Simulation summary

Crystal & Case & Method & Remark & Shortest bond from adsorbate O to surface Hf [Å] & Shortest hydrogen bond (O-H···O, from the adsorbate's H to the acceptor) [Å] & Largest change in O-H bond length on adsorption [Å] \\
\hline
aminated m-HfO$_2$(001) (3.8 bridging NH$_2$, 3.8 bridging OH per nm²) with adsorbed H$_2$O & molecular adsorption, coverage 0.95 nm⁻² & r²SCAN+rVV10 & the surface is metastable, as it has a lower form; at best metastable, as a reacted form is lower in r2SCAN+rVV10 & 2.41 & 1.83 & 0.029 \\